Computed values

hausmannite (Mn3O4) by r2SCAN => shear modulus 48 GPa, Young's modulus 130 GPa
CaAg2GeSe4 (P-42m) by r2SCAN => shear modulus 9 GPa, Young's modulus 25 GPa
BeGeAs2 (I-42d, No. 122) by r²SCAN+rVV10 => shear modulus 59 GPa, Young's modulus 141 GPa
CaY2O2 (I4/mmm, No. 139) by r2SCAN => shear modulus 24 GPa, Young's modulus 62 GPa